First-principles data

According to LC-ωPBE-D3(BJ)/SMD//B3LYP-D4, rupture of the silicon–carbon bond of the low-k organosilicate model compound Si(CH3)(OH)2-CH3 by HF in an aqueous medium (3 additional explicit water molecules, 1 M etchant, dissociative pathway) (remark: this method missed its lab check; the change with temperature is unreliable) has a log10 of the Eyring rate constant per bond (s⁻¹) at 80 °C and 1 M etchant of -13.4.
At the ωB97M-V/C-PCM//B3LYP-D4 level, the aqueous cleavage of the Ta-N bond of TaO(OH)2-NHTaO(OH)2 (a cluster model of the oxidised surface of a nitride of Ta) by HF (3 further explicit waters, etchant at 1 mol/L, a path on which the metal first binds the new group) (remark: this method missed its lab check; the change with temperature is unreliable; the metal has fewer neighbors than in many solids, so may react far more easily than its film; the metal may hold too few waters; ωB97M-V's barriers on metals are below measured ones; forms with a further bridge, which can be much lower, were left out) shows a log10 of the Eyring rate constant per bond (s⁻¹) at 80 °C and 1 M etchant of 2.6.
According to PBE0-D3(BJ)/SMD//B3LYP-D4, the wet-etch step in which aqueous HF2⁻ breaks the Hf-O bond of the HfO2 cluster model Hf(OH)3-OHf(OH)3 (no additional explicit waters, 1 M etchant, path with the incoming group binding the metal first) (remark: this method missed its lab check; a lower path may exist; the metal has fewer neighbors than in many solids, so may react far more easily than its film; the metal may hold too few waters; with so few waters the barrier may be far off; ωB97M-V's barriers on metals are below measured ones; forms with a further bridge, which can be much lower, were left out) has a log10 of the Eyring rate constant per bond (s⁻¹) at 25 °C and 1 M etchant of 2.9.
At the DLPNO-CCSD(T)/CBS//B3LYP-D4 plus ωB97M-V/SMD solvation level, the reaction of Si(OH)2F-NHSiH3 (cluster model of silicon nitride) with HO2⁻ in water that cleaves the Si-N bond of the cluster while leaving the O-O bond of HO2⁻ intact (3 additional explicit water molecules, 1 M etchant, associative mechanism) (remark: this method missed its lab check; the change with temperature is unreliable; ωB97M-V's Si-N barriers are far below those from measured etch rates) shows a log10 of the Eyring rate constant per bond (s⁻¹) at 80 °C and 1 M etchant of 6.6.
At the PBE0-D3(BJ)/SMD//B3LYP-D4 level, the aqueous oxidation of the Ge-Ge bond of GeH3-GeH3 (a cluster model of germanium) by H2O2 (single-step oxidation in 1 M etchant, 3 extra water molecules treated explicitly) (remark: this method missed its lab check; the change with temperature is unreliable; another saddle is lower in this method; ωB97M-V's barriers for Ge and SiGe are far above those from measured etch rates) shows a log10 of the Eyring rate constant per bond (s⁻¹) at 80 °C and 1 M etchant of -12.5.
At the PBE0-D3(BJ)/SMD//B3LYP-D4 level, the aqueous cleavage of the Ti-N bond of Ti(OH)3-NH2 (a cluster model of the oxidised surface of a nitride of Ti) by HO2⁻ (keeping its O-O bond) (3 further explicit waters, etchant at 1 mol/L, a path on which the metal first binds the new group) (remark: this method missed its lab check; the change with temperature is unreliable; the metal has fewer neighbors than in many solids, so may react far more easily than its film; the metal may hold too few waters; ωB97M-V's barriers on metals are below measured ones) shows a log10 of the Eyring rate constant per bond (s⁻¹) at 80 °C and 1 M etchant of 8.9.
According to LC-ωPBE-D3(BJ)/SMD//B3LYP-D4, the aqueous oxidation of the Si-Si bond of SiF-Si across the dimer of a nine-atom cage cut from Si(100) and capped with H (a cluster model of silicon) by HO2⁻ (stepwise oxidative pathway, 1 M etchant, 3 added explicit waters) (remark: this method missed its lab check; the change with temperature is unreliable; rough, as its top isn't a saddle) has a log10 of the Eyring rate constant per bond (s⁻¹) at 80 °C and 1 M etchant of 7.2.
According to r2SCAN-D4/SMD//B3LYP-D4, the aqueous cleavage of the Si-F bond of Si(OH)3-F by acid hydrolysis with H3O⁺ (no further explicit waters, etchant at 1 mol/L, associative path) (remark: this method missed its lab check; the change with temperature is unreliable; with so few waters the barrier may be far off) has a log10 of the Eyring rate constant per bond (s⁻¹) at 80 °C and 1 M etchant of -8.0 and a log10 of the Eyring rate constant per bond (s⁻¹) at 160 °C and 1 M etchant of -5.3.
At the r2SCAN-D4/SMD//B3LYP-D4 level, Si–N bond cleavage by aqueous HF2⁻ in the silicon nitride cluster model Si(NHSiH3)(OH)2-NHSiH3 (3 additional explicit water molecules, 1 M etchant, associative mechanism) (remark: this method missed its lab check; ωB97M-V's Si-N barriers are far below those from measured etch rates) shows a log10 of the Eyring rate constant per bond (s⁻¹) at 25 °C and 1 M etchant of 4.8.
According to ωB97M-V/C-PCM//B3LYP-D4, the aqueous oxidation of the Si-Sb bond of SiF3-SbH2 (a cluster model of antimony-doped silicon) by peracetic acid (3 further explicit waters, etchant at 1 mol/L, multistep oxidation) (remark: this method missed its lab check; the change with temperature is unreliable) has a log10 of the Eyring rate constant per bond (s⁻¹) at 80 °C and 1 M etchant of 1.3.
At the LC-ωPBE-D3(BJ)/SMD//B3LYP-D4 level, the splitting of Y(OH)2(H2O)-OY(OH)2(H2O) (Y2O3 model cluster) at the Y–O bond by H2O2 (its O–O bond remaining unbroken) under aqueous conditions (3 additional explicit waters, etchant concentration 1 mol/L, via initial coordination of the entering group to the metal) (remark: this method missed its lab check; the change with temperature is unreliable; the metal has fewer neighbors than in many solids, so may react far more easily than its film; the metal may hold too few waters; ωB97M-V's barriers on metals are below measured ones; forms with a further bridge, which can be much lower, were left out) shows a log10 of the Eyring rate constant per bond (s⁻¹) at 80 °C and 1 M etchant of 5.9.
At the PBE0-D3(BJ)/SMD//B3LYP-D4 level, the aqueous cleavage of the Si-O bond of Si(OH)3-OH by HF2⁻ (6 further explicit waters, etchant at 1 mol/L, associative path) (remark: this method missed its lab check; the change with temperature is unreliable) shows a log10 of the Eyring rate constant per bond (s⁻¹) at 80 °C and 1 M etchant of 3.7.
At the ωB97M-V/C-PCM//B3LYP-D4 level, HF-mediated Hf–O bond scission in the HfO2 model cluster Hf(OH)F2-OHf(OH)3 in water (3 additional explicit waters, etchant concentration 1 mol/L, via initial coordination of the entering group to the metal) (remark: this method missed its lab check; the change with temperature is unreliable; the metal has fewer neighbors than in many solids, so may react far more easily than its film; the metal may hold too few waters; ωB97M-V's barriers on metals are below measured ones; forms with a further bridge, which can be much lower, were left out) shows a log10 of the Eyring rate constant per bond (s⁻¹) at 80 °C and 1 M etchant of 1.9.
At the ωB97M-V/C-PCM//B3LYP-D4 level, the aqueous cleavage of the Ge-O bond of Ge(GeH3)(OH)2-OGeH3 (a cluster model of germanium's native oxide) by H2O2 (keeping its O-O bond) (3 additional explicit water molecules, 1 M etchant, associative mechanism) (remark: this method missed its lab check; the change with temperature is unreliable) shows a log10 of the Eyring rate constant per bond (s⁻¹) at 80 °C and 1 M etchant of -0.3.
According to ωB97M-V/C-PCM//B3LYP-D4, the silicon nitride wet-etch step in which aqueous HF with HCl breaks the Si-N bond of the model cluster Si(NH2)F2-NHSiH3 (1 M pre-complexed etchant, +3 explicit H2O, associative route) (remark: this method missed its lab check; the change with temperature is unreliable; probably overstates the barrier, as another protonated group would leave first; ωB97M-V's Si-N barriers are far below those from measured etch rates) has a log10 of the Eyring rate constant per bond (s⁻¹) at 80 °C and 1 M preassociated etchant of 3.2.
According to ωB97M-V/C-PCM//B3LYP-D4, Si-Si bond scission by HF(aq) in SiF3-Si(SiH3)(GeH3)2 (a molecular model of SiGe) (3 additional explicit water molecules, 1 M etchant, associative mechanism) (remark: this method missed its lab check; the change with temperature is unreliable; B3LYP-D4 and ωB97M-V disagree, so the saddle may be misplaced; a lower path may exist) has a log10 of the Eyring rate constant per bond (s⁻¹) at 80 °C and 1 M etchant of -2.5.
At the LC-ωPBE-D3(BJ)/SMD//B3LYP-D4 level, the aqueous cleavage of the In-O bond of InCl2(H2O)-OIn(OH)2(H2O) (a cluster model of In2O3) by H2O2 (keeping its O-O bond) (3 further explicit waters, etchant at 1 mol/L, a path on which the metal first binds the new group) (remark: this method missed its lab check; the change with temperature is unreliable; the metal has fewer neighbors than in many solids, so may react far more easily than its film; the metal may hold too few waters; ωB97M-V's barriers on metals are below measured ones; forms with a further bridge, which can be much lower, were left out) shows a log10 of the Eyring rate constant per bond (s⁻¹) at 80 °C and 1 M etchant of 7.4.
According to ωB97M-V/C-PCM//B3LYP-D4, water-induced Si–O bond scission in aqueous SiF3-OSi(OH)3 (a molecular model of SiO2) (extra explicit H2O: 2, medium: pure water, mechanism: associative) (remark: this method missed its lab check; the change with temperature is unreliable) has a log10 of the per-bond transition state theory rate in s⁻¹ at 80 °C in pure H2O of 5.9 and a log10 of the per-bond transition state theory rate in s⁻¹ at 160 °C in pure H2O of 5.3.
According to LC-ωPBE-D3(BJ)/SMD//B3LYP-D4, aqueous-phase silicon–nitrogen bond hydrolysis assisted by H3PO4 in silicon nitride modeled as the SiF3-NHSi(OH)3 cluster (3 additional explicit water molecules, 1 M etchant, associative mechanism) (remark: this method missed its lab check; the change with temperature is unreliable; ωB97M-V's Si-N barriers are far below those from measured etch rates) has a log10 of the Eyring rate constant per bond (s⁻¹) at 80 °C and 1 M etchant of 2.9 and a log10 of the Eyring rate constant per bond (s⁻¹) at 160 °C and 1 M etchant of 4.7.
At the ωB97M-V/C-PCM//B3LYP-D4 level, the breaking of the silicon-silicon bond in SiF3-Si(OH)3 (a molecular model of silicon) by HF under aqueous conditions (3 additional explicit water molecules, 1 M etchant, associative mechanism) (remark: this method missed its lab check; the change with temperature is unreliable) shows a log10 of the Eyring rate constant per bond (s⁻¹) at 80 °C and 1 M etchant of -1.5.
At the r2SCAN-D4/SMD//B3LYP-D4 level, Si–N bond rupture upon HF attack on the silicon nitride model compound SiF3-NHSiH3 in aqueous media (microsolvated with 1 extra H2O, 1 mol·L⁻¹ etchant, associative (via adduct)) (remark: this method missed its lab check; the change with temperature is unreliable; rough, as its top isn't a saddle; ωB97M-V's Si-N barriers are far below those from measured etch rates) shows a log10 of the Eyring rate constant per bond (s⁻¹) at 80 °C and 1 M etchant of 5.3.
At the PBE0-D3(BJ)/SMD//B3LYP-D4 level, water-induced Ge–O bond scission in aqueous Ge(OH)-OGeOH (a molecular model of GeO) (extra explicit H2O: 3, medium: pure water, mechanism: associative) (remark: this method missed its lab check; the change with temperature is unreliable) shows a log10 of the per-bond transition state theory rate in s⁻¹ at 80 °C in pure H2O of 8.6 and a log10 of the per-bond transition state theory rate in s⁻¹ at 160 °C in pure H2O of 7.9.
At the ωB97M-V/C-PCM//B3LYP-D4 level, HF-mediated Cd–Te bond scission in the CdTe model cluster Cd(OH)(H2O)2-TeH in water (3 additional explicit waters, etchant concentration 1 mol/L, via initial coordination of the entering group to the metal) (remark: this method missed its lab check; the change with temperature is unreliable; the metal has fewer neighbors than in many solids, so may react far more easily than its film; the metal may hold too few waters; ωB97M-V's barriers on metals are below measured ones) shows a log10 of the Eyring rate constant per bond (s⁻¹) at 80 °C and 1 M etchant of 2.7.
According to PBE0-D3(BJ)/SMD//B3LYP-D4, Si–Ge scission in SiGe by F⁻(aq) with NH4⁺(aq) (cluster model: Si(GeH3)3-GeH3) (1 M pre-complexed etchant, +3 explicit H2O, associative route) (remark: this method missed its lab check; the change with temperature is unreliable; ωB97M-V's barriers for Ge and SiGe are far above those from measured etch rates) has a log10 of the Eyring rate constant per bond (s⁻¹) at 80 °C and 1 M preassociated etchant of -7.9.